Computed values

cubic V6PdSb [Pm-3] | DFT-r2SCAN | volume per atom 14.3 Å3/atom